Calculated properties

Formula & Symmetry & System & Functional & Remark & Result \\
\hline
MgZn$_5$O$_6$ & Cm & [100] axis strained uniaxially by -2% & GGA-PBEsol & - & orientationally averaged effective hole mass (harmonic average) 0.574 m0; strain energy per atom 1.773 meV per atom; uniaxial stress (tension positive) -2.252 GPa \\
Y$_2$ScInN$_4$ & I4/mmm & - & mBJ & doubtful & orientationally averaged effective hole mass (harmonic average) 0.567 m0 \\
ZrGeO$_4$ & Cmmm & - & SCAN & - & orientationally averaged effective hole mass (harmonic average) 1.689 m0 \\
MgAl$_2$ZrO$_6$ & R32 & - & LDA & - & orientationally averaged effective hole mass (harmonic average) 0.872 m0 \\
NaLuTi2O6 & Amm2 & - & r²SCAN+rVV10 & - & orientationally averaged effective hole mass (harmonic average) 1.504 m0 \\
layered LiCoO2 & R-3m & -0.5% biaxial strain in the (11-20) plane & GLLB-SC & doubtful & orientationally averaged effective hole mass (harmonic average) 4.045 m0 \\
Ru$_4$Ge$_3$Si & R3 & - & SCAN & doubtful: the gap is so narrow that the bands may be inverted & orientationally averaged effective hole mass (harmonic average) 1.349 m0 \\
NaScTi$_2$O$_6$ & P4/mmm & - & GGA-PBEsol & doubtful & orientationally averaged effective hole mass (harmonic average) 1.139 m0 \\
Tl$_3$TaSe$_4$ & I-43m & - & WC & doubtful & orientationally averaged effective hole mass (harmonic average) 1.016 m0 \\
Au$_8$O$_3$S & P-42m & (001) biaxial strain, ε = -0.8% & PW91 & - & orientationally averaged effective hole mass (harmonic average) 0.268 m0 \\
Li$_8$GeO$_6$ & R-3 & same cell size and shape as Li$_8$SnO$_6$ & GGA-PBE & - & orientationally averaged effective hole mass (harmonic average) 3.003 m0 \\
MgZnO$_2$ & Pmn2$_1$ & - & GGA-PBEsol & - & orientationally averaged effective hole mass (harmonic average) 0.829 m0 \\